DFT results

| Formula | Space group | Case | Method | Result |
|---|---|---|---|---|
| HfTiPdCu | P4mm, no. 99 | - | LDA | DOS near EF (about ±0.2 eV) 0.529 states/eV per atom; average electron speed at the Fermi level 3.831 10⁵ m/s |
| Ir2NiCoAl4 | Cmmm, no. 65 | - | r²SCAN+rVV10 | DOS near EF (about ±0.2 eV) 0.387 states/eV per atom |
| SrSb3 | C2/m, no. 12 | - | LDA | DOS near EF (about ±0.2 eV) 0.133 states/eV per atom |
| TiPtSSe3 | Pm, no. 6 | - | rev-vdW-DF2+SOC | DOS near EF (about ±0.2 eV) 0.075 states/eV per atom |
| BaAuZnIn | R3m, no. 160 | - | optB88-vdW | DOS near EF (about ±0.2 eV) 0.787 states/eV per atom; average electron speed at the Fermi level 3.920 10⁵ m/s |
| Sr2IrSnN2 | Pmmm, no. 47 | - | r²SCAN | DOS near EF (about ±0.2 eV) 0.240 states/eV per atom; intraband plasma frequency ωp (isotropic average) 4.367 eV; ρ0λ averaged over transport directions 20.85 10⁻¹⁶ Ω m² |
| Ta3W | Pm-3n, no. 223 | - | BLYP | DOS near EF (about ±0.2 eV) 1.221 states/eV per atom |
| Y5SbP4 | Immm | +6.75% shear strain between [010] and [001] | r²SCAN | DOS near EF (about ±0.2 eV) 0.103 states/eV per atom; strain energy 15.03 meV/atom; stress in shear 2.914 GPa |
| PtRuCuAl | P42/mmc, no. 131 | - | AM05+SOC | DOS near EF (about ±0.2 eV) 1.002 states/eV per atom; largest on-site spin moment 0.168 μB; largest single-atom μ_orb (magnitude) 0.022 μB |
| YNi2P2 | P-3m1, no. 164 | at the lattice parameters of ScNi2P2 | SCAN+rVV10 | DOS near EF (about ±0.2 eV) 0.679 states/eV per atom |
| TaRhCu2 | I4/mmm, no. 139 | - | WC | DOS near EF (about ±0.2 eV) 0.612 states/eV per atom; average electron speed at the Fermi level 3.657 10⁵ m/s |
| MoCu2 | I4/mmm | - | TPSS | DOS near EF (about ±0.2 eV) 0.625 states/eV per atom; average electron speed at the Fermi level 5.309 10⁵ m/s |